crystal	space group	system	theory	remark	result
intermediate in the aqueous cleavage of the Si-H bond of Si(SiH3)3-H (a cluster model of silicon) by HF	-	6 further explicit waters, etchant at 1 mol/L, associative path; at this point: adduct	B3LYP-D4/C-PCM	-	d(Si–H) for the bond to the leaving group 1.486 Å; new-bond length d(Si–F) 1.908 Å; entering group–reaction centre–leaving group bond angle 87 °
OsAl	#221	cadmium replacing aluminum (CdAl)	PBEsol on r2SCAN geometries	not checked against measurements	solution energy of Cd relative to bulk Cd and bulk Al 3.22 eV
Co	#194	substrate-free layer, 0.79 nm thick, parallel to the (0001) plane, 4 layers of atoms, upper face decorated with ordered nitrogen adatoms (9.6 nm⁻²), J ∥ [1-100], T = 300 K	r2SCAN on rescaled PBEsol geometries	not checked against measurements; a lower magnetic state may have been missed	ballistic conductance per unit width 8.86 G₀/nm; ballistic electrical conductance divided by cross-section area 0.858 ×10¹⁵ S/m²; ballistic conductance per unit area relative to bulk 0.834; ratio of electrical conductivity to that of the bulk for a common constant relaxation time 0.511; ratio of majority-spin to total ballistic conductance 44 %; ballistic conductance ratio G/G_clean (same crystallographic direction) 0.856
a 6-atom Mg cluster on bare Ge(100), with buckled dimers (p(2×2))	-	lowest form found, unreacted with the surface	rev-vdW-DF2	the same calculation in r2SCAN+rVV10 missed its lab check; an atom lies within the surface; may include a change of the surface itself; a larger cell may hold a lower, longer shape; rests on an intact structure that is metastable against reacting with the surface; the flat form isn't level	detachment energy of one atom to an isolated adatom -0.04 eV
H-terminated Si0.5Ge0.5(100)-(2×1) with one H per dimer atom	-	etch step (*Ge)(*Si)(*SiH)Ge(OH) + H2O(g) → (*Si)(*SiH)Ge(OH)2 + *GeH (H2O breaking the Ge-Ge back bond), Ge bound before reaction to one O (1.81 Å), two Si (2.40 and 2.47 Å) and another Ge (2.45 Å), of which the 2.45 Å bond breaks, 1.22 nm² in-plane cell	transition-state theory on r2SCAN+rVV10	this method missed its lab check on barriers; one random arrangement of the alloy	log10(r/s⁻¹) for barrier crossing per vacant site from the gas at 1 Torr and 25 °C -18.4; log10(r/s⁻¹) for barrier crossing per vacant site from the gas at 1 Torr and 250 °C -9.9; log10(r/s⁻¹) for barrier crossing per vacant site from the gas at 1 Torr and 600 °C -5.2; log10(k/s⁻¹) for barrier crossing from the adsorbed state at 25 °C -16.4; log10(k/s⁻¹) for barrier crossing from the adsorbed state at 250 °C -4.7; log10(k/s⁻¹) for barrier crossing from the adsorbed state at 600 °C 1.6
hexagonal La2O3	#164	cobalt replacing lanthanum (CoLa), net spin moment: 5 μB for charge +1, 4 μB for charge 0	r2SCAN	-	total mass-weighted distortion ΔQ (+1/0) 2.39 amu^½ Å; max. atomic displacement, +1/0 0.13 Å
(Mg, Sn)-codoped AlN in the rocksalt structure (8.33% and 8.33% of cation sites, respectively)	-	unstressed, disorder represented by a single Al40Mg4Sn4N48 quasirandom cell	r2SCAN+rVV10	this method missed its lab check	energy difference from the wurtzite phase, E − E_wurtzite 301.2 meV per formula unit
Ta2AlC	#194	vacancy-mediated niobium diffusion, occupying the Al lattice site, associated with a missing Al atom	r2SCAN	this method missed its lab check; diffusion in real samples may be far faster	diffusion activation energy at the equilibrium vacancy concentration, bulk Al reference 4.35 eV
bare Mo(110)	-	Br atom (in Br4Ti; bonded to Ti, and to Mo of the surface; one of 2 alike) of reacted TiBr4 (split into Br2Ti (on Mo) and 2 × Br (on Mo)), coverage 0.89 per nm²	RPBE ΔSCF on r2SCAN+rVV10 geometries	not checked against measurements; other products may be lower	Br 3d5/2 binding energy shift relative to Br bonded to Ti in gas-phase TiBr4 (work function of the adsorbate-free surface added) -2.12 eV
interstitial N in the subsurface of Ni/Si-terminated NiSi(010)	-	with b < a < c, 10.4 N/nm² adsorbed layer (6 per cell), its most weakly bound atom at the lowest-energy site at depths up to 2.15 Å, the rest of the layer staying on the surface	rev-vdW-DF2	a host atom moved far off its site; metastable, as a structure with a displaced host atom lies lower	Δz of N from the topmost clean-surface atoms (positive outward) -1.66 Å; r(N–nearest Si) 1.82 Å; r(N–nearest Ni) 2.00 Å; distance from N to its nearest N neighbor in the adlayer 2.56 Å; q_Bader(N) -1.98 e
bromellite (BeO)	-	boron replacing oxygen (BO), defect charge -3, conc. 1E20 cm-3, w/o free-carrier scattering, directional avg.	r2SCAN + T-matrix and Boltzmann transport	this method missed its lab check on dopants that give free carriers; the defect's scattering is probably a little low	lattice thermal conductivity κ_L at 300 K including only the force-constant perturbation of the defect 134 W m⁻¹ K⁻¹
RuTi	#221	N bound to the Ru vacancy, N with 1 Ru and 4 Ti neighbors	r2SCAN	-	N Bader charge -1.51 e; volume of the N atom's Bader basin 10.8 Å^3
bare Rh(111)	-	ordered monolayer of the carboxylic acid C12H22O2 (R-COOH → RCOO* + ½ H2, R = undec-10-enyl), 4.02 molecules per nm², 1 per cell	BEEF-vdW on rev-vdW-DF2 geometries	this kind of calculation missed its lab check; such changes were mostly too negative	work function change upon coating -0.96 eV
Al2SbAs	#115	nitrogen replacing arsenic (NAs), ordered alloy	HSE06	-	r_min(N–Al), charge state q = 0 2.03 Å; N off-site displacement, q = 0 0.01 Å
van der Waals heterostructure of monolayer SnS2 on polar monolayer In2Te3 (α-In2Se3 structure)	-	2×2 on √3×√3 cells at 30° twist, polar layer strained to fit, change on reversing P from away from SnS2 to toward it	optB86b-vdW	not checked against measurements; rough, as the gap is nearly or fully closed	change in electrostatic potential difference (top vacuum minus bottom vacuum) 0.997 V; shift of the SnS2 conduction band minimum relative to that of the polar layer -0.185 eV; shift in mean atomic-site electrostatic potential of SnS2 with respect to that of the polar layer 0.162 V
amorphous indium gallium oxide with an atomic In:Ga ratio of 1:5	-	Ga atom (bonded to 4 O; 3.64 Å from the defect) at an O vacancy holding one H (charge -1; as H on metal; the missing O was bonded to 1 In and 2 Ga; nearest metals Ga at 1.3 Å, Ga at 2.0 Å, In at 2.2 Å, Ga at 3.5 Å and Ga at 3.6 Å)	r2SCAN	such values missed their lab check; a learned potential made the glass; metals trap two of the electrons, and in HSE06 such forms are almost never as stable as charge +1	C_Q (e²qQ/h) of ⁷¹Ga -8.9 MHz; quadrupole asymmetry parameter η 0.63
amorphous GeSe network	-	reaction Ge-Se + H2O → Ge-OH + H-Se of one molecule with one Ge-Se bond, for one 2.52 Å Ge–Se bond chosen for its low-energy transition state, attacked Ge coordinated by 3 Se, leaving Se by 2 Ge, Ge–Se–Ge angle 89°	r2SCAN on r2SCAN+rVV10 geometries	the same calculation in r2SCAN+rVV10 missed its lab check on reaction energies; a learned potential made the glass; the attacked bond doesn't fully break	reaction energy relative to the gas-phase molecule and the pristine glass (negative = exothermic) 0.47 eV
clean TiN(100)	-	surface Ti atom (bonded to 5 N, and to O of the adsorbate; 0.1 Å above the adsorbate-free surface's top heavy atom; one of 2 alike) beside intact adsorbed SO2, adsorbed at an areal density of 0.86/nm²	RPBE ΔSCF on r2SCAN+rVV10 geometries	its lab check passed, but had no case like this; its calibration, in a metal, may not carry over	Ti 2p3/2 BE (vs. E_F, one-point calibration to experiment) 455.27 eV
a-Al2O3 between two W(110) contacts (6.2 extra O/nm²)	-	added F atom (bonded to 1 Al at 1.81 Å and 1 W at 2.06 Å with an angle of 126°; 1.8 Å into the amorphous Al2O3 from the electrode's outer plane) at F on O's site (1.8 Å into the amorphous Al2O3 from the electrode's outer plane) in a stack	r2SCAN	one small model of the interface; the stack has a lower, rebuilt form; includes a wider rearrangement of the stack; atoms move off their sites	net atomic charge of F from Bader analysis of the ground state -0.86 e; occupancy gain of the atom carrying the core hole (states within about ±1 eV of E_F) -0.02
amorphous In-Ga-Zn-O (In:Ga:Zn = 1:4:1)	-	Ga atom (bonded to 4 O; 3.59 Å from the defect) at an O vacancy holding two H (charge +2; as one H on metal and a hydroxyl; the missing O was bonded to 1 In, 1 Ga and 1 Zn; nearest metals Ga at 2.1 Å, Zn at 2.2 Å, In at 2.7 Å, Ga at 2.8 Å and Zn at 3.1 Å)	r2SCAN	such values missed their lab check; a learned potential made the glass	C_Q (e²qQ/h) of ⁷¹Ga 15.1 MHz; quadrupole asymmetry parameter η 0.89
Zr-O bond-breaking reaction in wet etching of Zr silicate by aqueous HF (cluster model ZrF3-OSi(OH)3)	-	pathway with the entering group first bound to the metal, at 1 M etchant with 3 more explicit waters	PBE0-D3(BJ)/SMD//B3LYP-D4	this method missed its lab check; includes the metal's uptake of water; the metal may hold too few waters; forms with a further bridge, which can be much lower, were left out	free energy of the pre-reaction complex with respect to the isolated reactants at 25 °C -53.5 kJ/mol; activation free energy ΔG‡ from the isolated reactants to TS1 at 25 °C (H transfer with formation of the Zr-F bond) -16.9 kJ/mol; G(first intermediate) − G(separated reactants) at 25 °C (intermediate with the bond intact and a new non-water group on the metal) -62.2 kJ/mol; ΔG(separated reactants → TS2) at 25 °C (H transfer) -62.9 kJ/mol; ΔG of the second intermediate vs. separated reactants (bond intact, new ligand other than H2O on the metal, 25 °C) -63.0 kJ/mol; TS3 free energy vs. free reactants (Zr-O bond rupture, 25 °C) -37.6 kJ/mol
shorted Hf0.5Zr0.5O2-based FeCAP (Pca21 phase, (111) orientation) with Pt(111) electrodes	-	6 cation planes thick, ordered alloy, fcc Pt strained to fit the film, abrupt single-domain model, polarization counted from cubic fluorite, with 1 O added for each outermost cation at its top interface, polarized toward the top interface	PBEsol with a finer k-mesh on r2SCAN+rVV10 geometries	not checked against measurements; an electrode reconstructed; an energy is sensitive to the k-mesh; an electrode reconstructed in the reference capacitor; includes any change in the interface's reconstruction	oxidation energy of the stoichiometric interface (relative to O2 at 0 K, uncorrected) -0.87 eV per O added
Si(100)-(2×1) slab fully Cl-capped at the dimers, one Cl per dimer atom	-	etch step (*O)2(*SiCl)SiCl + Cl(g) → (*O)(*SiCl)SiCl2 + *O• (Cl• breaking the Si-O back bond, from the Si side; O inserted in two of its back bonds), surface unit cell of 1.18 nm²	r2SCAN+rVV10	without the halogen atom's spin-orbit coupling	ΔZPE_ads (before reaction) 0.01 eV
wurtzite AlN	-	zirconium-titanium pair (ZrAl–TiAl), charge +1, spin 1/2, about Cs symmetry, nucleus: N with 2 Al at 1.87 Å, 1 Zr at 2.03 Å and 1 Ti at 2.07 Å, 2.07 Å from the atom with the most spin	HSE06	-	¹⁴N isotropic hyperfine coupling constant -3.56 MHz; dipolar hyperfine coupling T of ¹⁴N (A∥ = A_iso + 2T) 1.69 MHz; ¹⁴N quadrupole coupling constant e²qQ/h -1.06 MHz; η 0.25; local spin population from Voronoi analysis 0.036 electrons; l = 0 projected spin population in the atom's PAW sphere -0.001 electrons
antipolar orthorhombic HfO2 (space group Pbca) in which lanthanum and silicon substitute for 12.5% and 6.25% of the cations, respectively, and 3.12% of the oxygen sites are left empty to compensate	-	unstressed, disorder represented by a single Hf26La4Si2O62 quasirandom cell	HSE06 on r2SCAN+rVV10 geometries	not checked against measurements	relative energy (polar Pca2_1 phase = 0) -1.4 meV per formula unit
α-quartz SiO2(0001) (9.7 geminal silanols per nm²) with 6.3 OH per nm² replaced by Cl	-	one impact of a neutral 50 eV Ar atom, normal incidence, aimed 0.1 Å from the highest Si atom, on a line passing 1.97 Å from Cl 2.7 Å above the top and 1.32 Å from H 1.7 Å above the top, slab at 0 K, depth measured below the host's highest atom, negative above it	r2SCAN molecular dynamics	the total energy wasn't well conserved; one trajectory, not a mean	change in potential energy ΔU at t = 0.8 fs -0.01 eV; change in potential energy ΔU at t = 5 fs 0.08 eV; change in potential energy ΔU at t = 9.2 fs 0.52 eV; change in potential energy ΔU at t = 13.4 fs 1.87 eV; change in potential energy ΔU at t = 17.7 fs 3.48 eV; change in potential energy ΔU at t = 22.1 fs 2.98 eV
4H-SiC	#186	titanium-oxygen pair (TiSi–OC), 4H polytype, charge +1, spin 1/2, on the hexagonal site of C and the quasi-cubic site of Si, about Cs symmetry, nucleus: Si with 4 C at 1.86 to 1.91 Å, 3.24 Å from the atom with the most spin	HSE06	the isotropic part lacks core polarization	isotropic part of the ²⁹Si hyperfine tensor -40.4 MHz; silicon-29 dipolar hyperfine coupling constant (A∥ − A_iso)/2 -1.72 MHz
amorphous TiO2 network	-	one N2 molecule, deepest energy well in a single cell, centered 2.51 Å from the closest atom of the undisturbed matrix, with a closest contact of 2.66 Å between N and O	PBE0-D3(BJ) on r2SCAN+rVV10 geometries	not checked against measurements; a learned potential made the glass	incorporation energy relative to the isolated gas species (negative if bound) 0.31 eV
Ta5N6	#193	interstitial oxygen (O_i) diffusion, parallel to [001] (fastest direction), O2 pressure of 1 bar, dilute-solution approximation, ignoring compound precipitation	r2SCAN+rVV10 + harmonic transition-state theory on rescaled r2SCAN geometries and vibrations	not checked against measurements; the real crystal is probably full of vacancies, unlike this ideal one; a lower path may have been missed	base-10 logarithm of the permeability in atoms per meter per second at 100 °C -17.7; base-10 logarithm of the permeability in atoms per meter per second at 400 °C -1.9; base-10 logarithm of the permeability in atoms per meter per second at 800 °C 5.5
near-interface P_Si in SiO2/4H-SiC (polar faces)	-	at a depth of 3.2 Å in 4H-SiC, measured from interface 1 between its Si face (0001) and SiO2	HISS	one site in one model; one charge is only metastable; the same calculation in HSE06 missed its lab check	E(+1/0) − E_V in terms of the 4H-SiC valence band edge 3.90 eV; E(0/-1) − E_V in terms of the 4H-SiC valence band edge 3.81 eV
clean GaAs(110)	-	Si atom (bonded to 2 N and 2 C) of intact adsorbed SiMe2(NMe2)2, adsorbed at an areal density of 0.74/nm²	PBEsol ΔSCF on r2SCAN+rVV10 geometries	not checked against measurements	Si 2p3/2 core-level shift relative to Si bonded to 2 N and 2 C in gas-phase SiMe2(NMe2)2 0.45 eV
zinc-blende InP	F-43m	O on P's site next to Si on In's site, charge +2, Cs symmetry, local vibrational mode: the 2nd highest of 7 found about its light atoms, an asymmetric P-Si-P stretch	PBEsol at r2SCAN's lattice	the defect has a further local mode, which wasn't calculated	harmonic wavenumber for a supercell of 64 lattice sites with single-k-point sampling 417 1/cm